Task: estimate the DFT-HSE06 result for In on Sn's site next to Nb on Sn's site in rutile SnO2 (P42/mnm) (charge +1, spin 1/2, about Cs symmetry, nucleus: Nb with 6 O at 1.90 to 2.05 Å, part of the defect, 5.02 Å from the atom with the most spin) (remark: transition-metal guests' couplings missed their lab check).
Answer: ⁹³Nb HFC principal value (smallest in magnitude) 0.15 MHz, ⁹³Nb HFC principal value (middle in magnitude) -0.24 MHz, principal component of A(⁹³Nb) with the largest absolute value -0.28 MHz and A<sub>iso</sub>,core(⁹³Nb) 0.01 MHz